1. AlCl/Rh(111) adsorption system: rev-vdW-DF2 ΔZPE_ads 0.04 eV, net Bader charge of the adsorbate 1.13 e, ΔWF on adsorption, 1.01 nm² per adsorbate 0.31 eV, wavenumber of the stiffest harmonic adsorbate mode 569 cm-1
2. N2O adsorbed on Ru(0001): rev-vdW-DF2 (remark: some starts fell apart, so it may be short-lived) ΔZPE_ads -0.04 eV, net Bader charge of the adsorbate -1.16 e, ΔWF on adsorption, 1.02 nm² per adsorbate 0.33 eV, wavenumber of the stiffest harmonic adsorbate mode 849 cm-1
3. AlBr2Cl on the Al-terminated (110) surface of Al3Ti: rev-vdW-DF2 ΔZPE_ads 0 eV, net Bader charge of the adsorbate -1.21 e, ΔWF on adsorption, 1.4 nm² per adsorbate 0.55 eV, wavenumber of the stiffest harmonic adsorbate mode 349 cm-1
4. Ir(CO)2(acac) adsorbed on the (111) facet of Ir, acac: acetylacetonate: rev-vdW-DF2 ΔZPE_ads -0.03 eV, net Bader charge of the adsorbate -0.12 e, ΔWF on adsorption, 1.61 nm² per adsorbate -0.63 eV, wavenumber of the stiffest harmonic adsorbate mode 3118 cm-1
5. Al(N(CH3)2)2Cl adsorbed on Al-terminated θ-CuAl2(001): rev-vdW-DF2 ΔZPE_ads 0.06 eV, ΔWF on adsorption, 1.46 nm² per adsorbate -0.21 eV, wavenumber of the stiffest harmonic adsorbate mode 3027 cm-1
6. Mo(CH2CHCH2)4/Mo(110) adsorption system: rev-vdW-DF2 ΔZPE_ads -0.42 eV, net Bader charge of the adsorbate -1.65 e, ΔWF on adsorption, 1.75 nm² per adsorbate -0.73 eV, wavenumber of the stiffest harmonic adsorbate mode 3098 cm-1
7. CO2 on the Al/Sc-terminated (111) surface of Al3Sc: rev-vdW-DF2 ΔZPE_ads -0.01 eV, net Bader charge of the adsorbate -2.17 e, ΔWF on adsorption, 1.16 nm² per adsorbate 0.09 eV, wavenumber of the stiffest harmonic adsorbate mode 1086 cm-1
8. NO on the Al/Co-terminated (110) surface of CoAl: rev-vdW-DF2 ΔZPE_ads 0.06 eV, net Bader charge of the adsorbate -0.70 e, ΔWF on adsorption, 0.91 nm² per adsorbate 0.26 eV, wavenumber of the stiffest harmonic adsorbate mode 1502 cm-1